According to r²SCAN+D3(BJ), Ru4SeCl9Br2 (space group Cm) (close pair) has a shortest Se–Se distance of 3.429 Å.
According to PET-MAD-S 1.6+D3(BJ) (machine-learned potential), a lead substitutional on gallium (Pb_Ga) (next to 4 Sb) in orthorhombic Ga₃AlAsSb₃ (space group Pmm2, #25) (1 in 12) has an energy of substitution of 1.16 eV.
At the hybrid DFT (HSE06) level, a bismuth substitutional on tellurium (Bi_Te) (next to 3 Cd and 1 Mg) in triclinic Mg₂Cd₂STe₃ (space group P1, #1) (1 in 12) (remark: doubtful: it includes the strain energy of another functional's geometry) shows an energy of substitution of 2.37 eV.
At the DFT (LDA) level, trigonal CaMg₂AsSb (space group P3m1, #156) shows a calculated direct band gap of 0.952 eV.
According to DFT (r2SCAN), tetragonal Y₂TiNbGe₂ (space group P4̄m2, #115) has a density of electronic states g(E) within roughly 0.4 eV on either side of the Fermi level of 0.731 states/eV per atom.
According to SevenNet-l3i5 (machine-learned potential), cobalt at a substitutional site (Co_Bi) in bismuth-I (1 in 32) has an energy of substitution of 1.45 eV.
At the DFT (LDA) level, the (110) face of orthorhombic SnSiGe₂ (space group Imm2, #44) (11.8 Å film, hydrogen-capped) shows an electron affinity of 3.75 eV.
At the vdW-DF level, a (100) film of InSnBi (about 9 Å thick) shows a work function φ of 3.81 eV.
At the DFT (r2SCAN) level, orthorhombic NbWMo₂ (space group Immm, #71) shows a lattice parameter a of 3.189 Å, a unit-cell edge length b of 4.529 Å, a unit-cell edge length c of 8.988 Å, a mass density of 11.99 g/cc, an average distance from each atom to its closest neighbor of 2.745 Å and a minimum interatomic distance of 2.737 Å.
At the HISS level, the (100) face of tetragonal ScFeSi (space group I4/mmm, #139) (3.8 Å film) shows a calculated band-gap energy of 0.00 eV.
At the DFT (PBEsol) level, the (010) face of orthorhombic AgNi₂GaF₈ (space group Cmmm, #65) (10.1 Å film) shows a highest spin magnetic moment among all atomic sites of 1.660 μ_B.
At the rev-vdW-DF2 level, O substituting for F in PtAgF6 (space group R-3) (1 in 24) shows a density of electronic states g(E) within roughly 0.4 eV on either side of the Fermi level of 0.653 states/eV per atom.
According to hybrid DFT (HSE06), a phosphorus substitutional on tellurium (P_Te) (site 3 of 3) in triclinic Sc₅SiTe₅ (space group P1̄, #2) (1 in 15) has a density of electronic states g(E) within roughly 0.4 eV on either side of the Fermi level of 0.204 states/eV per atom.
According to DFT (PBEsol), a neutral vacant fluorine site (Va_F) (site 1 of 5) in monoclinic NaHf₂VF₁₁ (space group C2/m, #12) (30-atom cell) has a total spin magnetic moment of the cell of 7 μ_B and a highest spin magnetic moment among all atomic sites of 2.331 μ_B.
According to PET-MAD-S 1.6 (machine-learned potential), a neutral Se-on-Sn antisite in Ca2SnSe4 (space group Cmmm) (28-atom cell, from the pure elements) has an E_f of 2.21 eV.
According to DFT (r2SCAN), Mn substituting for Fe in RbFe2Te3 (space group C2221) (1 in 8) (remark: doubtful: the cells may differ in a second way, such as a distortion that only some of them made, so their differences needn't come from the stated change) has an energy of substitution of -1.17 eV.
At the hybrid DFT (HSE06) level, a neutral arsenic-on-indium antisite (As_In) (site 4 of 7) in monoclinic In₇P₄As₃ (space group Cm, #8) (42-atom cell) shows a calculated max. energy gap near EF of 0.606 eV and a calculated gap between the highest occupied and lowest unoccupied levels of 0.606 eV.
According to DFT (r2SCAN), the (0001) face of D024 ZrPd₃ (space group P6₃/mmc, #194) (11.5 Å film) has a density of electronic states g(E) within roughly 0.2 eV on either side of the Fermi level of 0.193 states/eV per atom.
At the DFT (r2SCAN) level, neutral hydrogen at an interstitial site (Hᵢ) in trigonal InMnGaF₆ (space group P312, #149) (27-atom cell) shows a total spin magnetic moment of the cell of 14 μ_B and a highest spin magnetic moment among all atomic sites of 4.400 μ_B.
According to SevenNet-0 (machine-learned potential), Mg substituting for In in InAl5As6 (space group C2) (1 in 4) has an energy of substitution of -0.63 eV.
At the PET-OMat-S (machine-learned potential) level, a neutral Mg-on-Zn antisite in MgLa4Zn (space group P4/mmm) (24-atom cell, from the pure elements) shows an E_f of 0.58 eV.
At the optB88-vdW level, a selenium substitutional on sulfur (Se_S) in trigonal HfSnS₂Te₂ (space group P3̄m1, #164) (1 in 8) (remark: doubtful: it includes the strain energy of another functional's geometry) shows an energy of substitution of 0.22 eV.
At the DFT (r2SCAN) level, orthorhombic SrEuMg₂Bi₄ (space group Cmcm, #63) shows a highest spin magnetic moment among all atomic sites of 6.941 μ_B and a mixing energy relative to EuMgBi₂ and SrMgBi₂ in the I4/mmm structure of 1.994 meV per atom.
According to DFT (r2SCAN), a manganese substitutional on silicon (Mn_Si) in CsCl-type cobalt monosilicide (1 in 16) has a density of electronic states g(E) within roughly 0.4 eV on either side of the Fermi level of 0.269 states/eV per atom, a spin polarisation near the Fermi level of -20.62 %, a total spin magnetic moment of the cell of 18.82 μ_B and a highest spin magnetic moment among all atomic sites of 3.503 μ_B.
According to DFT (r2SCAN), a sulfur substitutional on oxygen (S_O) (site 1 of 2) in rhombohedral MgAl₂TiO₆ (space group R3, #146) (1 in 24) (remark: doubtful: the cell isn't fully relaxed) has an energy of substitution of 5.52 eV.
According to r²SCAN+D3(BJ), a sheet of trigonal Hf₃S₂SeTe₃ (space group P31m, #157) (1 layer) has an ionization potential of 4.89 eV.
At the r²SCAN+rVV10 level, ZnIn2MnO6 (space group R3) shows a highest spin magnetic moment among all atomic sites of 2.665 μ_B.
At the hybrid DFT (HSE06) level, the (100) face of tetragonal Au₂Cu₂SnSb (space group I4mm, #107) (8.3 Å film) (remark: doubtful: it includes the strain energy of another functional's geometry) shows a surface energy σ of 0.76 J m-2.
According to DFT (r2SCAN), Ti2W2N3 (space group I4/mmm) has a lattice parameter a of 4.241 Å and a unit-cell edge length c of 8.303 Å.
At the optB88-vdW level, a neutral vacant niobium site (Va_Nb) (site 3 of 3) in rhombohedral Nb₃MoS₇Se (space group R3m, #160) (36-atom cell) shows a density of electronic states g(E) within roughly 0.4 eV on either side of the Fermi level of 0.474 states/eV per atom.
At the hybrid DFT (HSE06) level, the (100) surface of ScGeSe (space group P4/nmm) (5.5 Å film) (remark: doubtful: it includes the strain energy of another functional's geometry) shows a surface energy σ of 1.19 J m-2.
At the r²SCAN+SOC level, tetragonal Ba₂CuN₂ (space group I4/mmm, #139) shows a ΔEf of -0.46 eV/atom.